Computed values

- interfacial Nb in the Cu(111)/Ta-TaN(0001) coincidence interface (Ta-terminated TaN, WC structure type), solute coverage 1 atom per 0.66 nm², 4:3 coincidence cell, 30° rotation, TaN strained -0.6% and -0.6%: DFT (PBEsol) (remark: not checked against measurements; an idealized interface, with no sites tried inside the TaN) impurity segregation energy from substitutional solution in bulk copper, energetically most favourable site (negative if bound) -0.66 eV
- a-InZnO (In:Zn = 1:3), O atom (bonded to 1 In and 3 Zn; 2.86 Å from the defect) at an O vacancy with one H 3.2 Å away (charge -1; as H on metal; the missing O was bonded to 4 Zn; the metals nearest to the vacant site are Zn at 1.5 Å, Zn at 1.6 Å, Zn at 2.0 Å, Zn at 2.7 Å and Zn at 3.2 Å): r2SCAN meta-GGA (remark: not checked against measurements; a learned potential made the glass; it may ionize in a larger cell; metals trap two of the electrons, and in HSE06 such forms are almost never as stable as charge +1; without the cell's charged background, about 0.2 eV higher per unit of positive charge; with the core hole its sign may differ) O 1s binding energy shift without final-state effects, relative to the O average in the defect-free film -0.21 eV, initial-state O 1s core-level shift (CLS) from the same atom's binding energy in the pristine structure -0.21 eV
- bare tetragonal SrTiO3(001), SrO-ended, ordered monolayer of the phosphonic acid C12H27O3P (R-PO(OH)2 → RPO3H* + H*, R = dodecyl, H* on a surface anion), 4.95 molecules per nm², 3 per cell: r²SCAN+rVV10 on rev-vdW-DF2 geometries (remark: this kind of calculation missed its lab check; such changes were mostly too negative) work function change upon coating (vacuum level shift, no band bending) 1.91 eV
- amorphous In-Ga-Zn oxide (In:Ga:Zn = 1:1:4), O atom (bonded to 1 In, 1 Ga and 2 Zn at 1.86 to 2.25 Å), defect-free, quenched sample 5: HSE06 on r²SCAN geometries (remark: such values missed their lab check; a learned potential made the glass; the sign means little, as η is near 1) C_Q (e²qQ/h) of ¹⁷O 1.65 MHz
- surface reaction between adsorbed Ru(acac)2 and O yielding Ru(acac)* and CH₃C(O)₂CHC(CH₃)O* at Ru(101̄1), acac: acetylacetonate: rev-vdW-DF2 (remark: this method puts whole depositions too far uphill; close to its periodic image, so may depend on the cell's size) energy of reaction with all species adsorbed separately 0.36 eV
- zinc-blende GaSb (F-43m), Ga on Sb's site, net spin 1 μB at charge -1 and 0 μB at charge -2: HISS (remark: such values missed their lab check) vertical luminescence energy for conduction-band electron capture, initial defect charge -1 0.61 eV, vertical hole photoionization energy of the defect in charge state -1 0.47 eV
- monoclinic HfO₂(1̄11), hydroxylated with 2.3 nm⁻² terminal OH, 2.3 nm⁻² bridging OH and 2.3 nm⁻² H₂O, reaction O-H* + ZnEt2 → O-ZnEt* + C2H6 (first ligand exchange), in-plane supercell area 1.31 nm²: HSE06-D3(BJ)//r²SCAN+rVV10 (remark: not checked against measurements; other bonds change too) energy change on going from the separated reactants to the separated products -1.31 eV, product-complex energy relative to the separated reactants (products adsorbed, not yet desorbed) -1.64 eV, desorption energy E_des (gaseous product) 0.33 eV
- N replacing O near the interface of an amorphous HfO₂ layer on amorphous SiO₂, a-HfO₂ side, 0.7 Å from interface 1, local coordination 1 Hf + 1 Si: r2SCAN meta-GGA (remark: one site in one model; not converged with the cell's size; the same calculation in HSE06 missed its lab check) U_eff = E(q+1) + E(q−1) − 2E(q) at q = +1 0.51 eV
- the transition state of the gas-phase abstraction Ru(CH2CHCHCH2)(PhEt) + NH2 → Ru(cyclo[C(CH2CH2)CHCHCHCHCH])(CH2CHCHCH2) + NH3, doublet path; PhEt: ethylbenzene: ωB97X-D3(BJ) d(C–H) of the breaking bond 1.31 angstrom, Mayer bond order for the C-H bond being cleaved 0.56, interatomic distance R(N-H) of the incipient bond 1.27 angstrom, forming-bond N-H Mayer BO 0.53
- gaseous Zr(CH3O)3Cl: ωB97X-D3(BJ) permanent dipole moment 3.90 D
- zinc-blende cadmium(II) telluride (F4̄3m), complex formed by F replacing Te and a Cd vacancy defect (FTe–VCd), charge -1, Cs symmetry, local vibrational mode: the highest of 2, an asymmetric Cd-F-Cd stretch: RPBE at r²SCAN's lattice vibrational wavenumber in the harmonic approximation using a cell with 64 sites and a single k point 287 cm^-1
- the aqueous equilibrium [Sb(OH)6]⁻ + C6H6O2 ⇌ [Sb(C6H4O2)(OH)4]⁻ + 2 H2O, ligand, in any protonation state: catecholate: PBE0-D3(BJ)/SMD//B3LYP-D4 with no outer waters (remark: not checked against measurements, and ωB97M-V/SMD's mean absolute error on binding constants is 9.3 log units) log10(K_eq) at T = 25 °C 7.2
- F_O defect in a-In-Ga-Zn-O with a cation ratio of In:Ga:Zn = 2:3:1: DD-PBE0 (remark: a learned potential made the glass; not checked against measurements; a lower hop is often missed; one hop doesn't show how mobile it is) spread (standard deviation) across sites of the lowest one-hop diffusion barrier of F, charge +1 0.60 eV
- amorphous 1:2:1 indium-gallium-zinc oxide, Ga atom (neighbours O at 1.81, 1.83 and 1.86 Å; H at 1.61 Å; nearest metal Ga at 2.82 Å; 1.61 Å from the defect) at an O vacancy holding two H (charge 0; as two H on metals; the missing O was bonded to 2 Ga and 1 Zn; nearest metals Zn at 1.7 Å, Ga at 1.9 Å, Ga at 2.1 Å, Ga at 3.1 Å and Zn at 3.3 Å): r²SCAN ΔSCF (remark: not checked against measurements; a learned potential made the glass) Ga 2p core-level binding energy shift relative to the Ga average in the defect-free film -0.10 eV
- clean aluminum (111) surface, ordered monolayer of C6H6O (R-OH → RO* + ½ H2, R = phenyl), 2-molecule cell, 4.15 molecules/nm²: optB88-vdW on rev-vdW-DF2 geometries (remark: not checked against measurements; noisy by about 0.05 eV) φ (uncoated substrate) 4.21 eV
- protolytic ligand substitution of HfCl₄(g) with CH₃C(O)OH(g) that produces Hf(CH₃C(O)O)Cl₃(g) and releases HCl(g): ωB97M-V//ωB97X-D3(BJ) (remark: this method missed its lab check on transition metals' reaction enthalpies) enthalpy change from reactants to products at 298 K -21.0 kJ mol⁻¹, reaction free energy ΔG at 100 °C and 1 bar -18.0 kJ mol⁻¹, reaction free energy ΔG at 200 °C and 1 bar -16.8 kJ mol⁻¹, reaction free energy ΔG at 300 °C and 1 bar -15.7 kJ mol⁻¹, reaction free energy ΔG at 400 °C and 1 bar -14.6 kJ mol⁻¹
- Cl_O in amorphous In-Ga oxide (In:Ga = 3:1), O site, first-shell In at 2.15, 2.16, 2.17 and 2.21 Å in the undefected cell: HISS (remark: a learned potential made the glass; not checked against measurements; one site in one model; includes a lasting rearrangement of the glass) Fermi level, counted upwards from the conduction band minimum, at which the ion takes two electrons and parts into a neutral O vacancy and a distant ion (charge +1) 0.75 eV
- am-Al₂O₃ with a surface OH concentration of 7.2 per nm², C atom (in a molecule with no bond to the surface; bonded to 3 H and Si; one of 3 alike) of intact adsorbed SiMe3(NEt2), surface coverage 0.90 nm⁻²: r²SCAN+rVV10 (remark: one small patch, and a learned potential made the glass; the surface is metastable, as it has a lower form) shortest C–H bond 1.09 angstrom, longest C–H bond length 1.10 angstrom, internuclear distance of the carbon-silicon bond 1.87 angstrom, height h above the top non-H atom of the adsorbate-free slab 1.2 angstrom
- O-covered GaAs(110) at a coverage of 8.9 O atoms/nm², starting from the clean surface, reaction H2O(g) → O(surface) + H2(g), 1.35 nm² slab cell: RPBE//r²SCAN+rVV10 (remark: r2SCAN+rVV10 missed its lab check on metals; a rebuilt layer, which a real surface needn't reach) average reaction energy from zero to this coverage 0.25 eV
- ordered Ga₀.₁₂₅Al₀.₈₇₅N (Cm), Mn in an interstitial position (Mnᵢ), ordered phase of the alloy: r2SCAN meta-GGA (remark: a lower state may be missing) number of unpaired electrons per defect of charge +4 3, number of unpaired electrons per defect of charge +3 2, number of unpaired electrons per defect of charge +1 0.0, number of unpaired electrons per defect of charge 0 3, number of unpaired electrons per defect of charge -2 3, Mn local moment for q = +4 (PAW sphere) 2.68 μB
- zirconium disilicide (Cmcm), migration of the Ru interstitial, c < a < b setting: RPBE on r²SCAN geometries (remark: not checked against measurements) activation energy for migration in the [100] direction 3.43 eV, upper-bound migration barrier for diffusion in the (010) plane 3.45 eV, upper bound on the 3D migration barrier 5.60 eV, dissolution energy of Ru at the rate-limiting saddle point (reference: bulk ruthenium) 2.65 eV
- H-transfer step from adsorbed CH₃CH(CH₃)O to the Co(0001) surface, CH₃CH(CH₃)O* → CH₃C(CH₃)O* + H*: RPBE//rev-vdW-DF2 activation barrier relative to the adsorbed reactant 1.12 eV
- α-cristobalite SiO₂(101) slab bearing 4.9 single silanols (≡Si-OH) per square nanometer of surface, band of the torsion of OH bonded to Mo (one mode per cell) at the reacting site before the step O-MoCl3(OH)* + H2O → O-MoCl2(OH)2* + HCl (earlier: MoCl5 binds at O-H and loses Cl as HCl, then H2O replaces the grafted group's Cl with OH, releasing HCl), 1.6 nm² per periodic cell: DFT (PBEsol) (remark: not checked against measurements; less sure, as it couples to atoms that were held) infrared intensity per cell for polarization perpendicular to the surface 20 km/mol
- gaseous MgF(OH), name: fluoro(hydroxo)magnesium: binary-encounter-Bethe (BEB) theory on Hartree-Fock orbitals with an ωB97M-V threshold (remark: this method missed its lab check) maximum total ionisation cross section by electron impact 5.27 Å²